DFT results

When Bi6SeO12 in R-3 is calculated with r²SCAN, the volume is 15.1 Å3/atom. When Ba24Co7O36(NO4) in P-4m2, tetragonal is calculated with r²SCAN+U, the bulk modulus B is 76 GPa. We ran r²SCAN on ThFeGe2 in P21/m, monoclinic and found that its bulk modulus B is 106 GPa. We ran r²SCAN on Ca2MgIr2 in P4/mbm, tetragonal and found that its calculated density is 7.59 g/cm3, its energy relative to competing phases is 115 meV atom⁻¹, its cohesive energy is 4.35 eV per atom and its DOS at the Fermi level is 0.46 per eV per atom. When the (11-20) surface of CdZn3SeS3 in R3m is calculated with r²SCAN, the surface energy σ is 0.59 J/m². When Ni(NO3)2 in P3221, trigonal is calculated with r²SCAN+U+rVV10, the site magnetic moment (max.) is 1.69 μ_B, the magnetisation μ_0M is 0.00 T and the magnetic energy difference ΔE = E_other − E_FM (lowest-energy other order) is -8 meV per magnetic atom. We ran r²SCAN+rVV10 on Cu3Ga4Se8 in C2, monoclinic and found that its modulus of rigidity is 26 GPa and its elastic modulus (E) is 67 GPa. We ran r²SCAN on LiBa3SbO6 in R-3c, rhombohedral and found that its ΔH_f is -2.54 eV per atom. We ran r²SCAN+rVV10 on a skutterudite Sn3Ir2Te3(3-1-24) slab and found that its surface energy σ is 1.17 J/m². When hcp Ni is calculated with OFR2, the ΔH_f is 0.04 eV per atom. We ran r²SCAN+rVV10 on a BiMnSbSeS3(012) slab in Cmc21, orthorhombic (remark: may be polar) and found that its surface energy σ is 0.46 J/m². When RbAsN2 in I-42d, tetragonal is calculated with r²SCAN, the volume is 15.5 Å3/atom.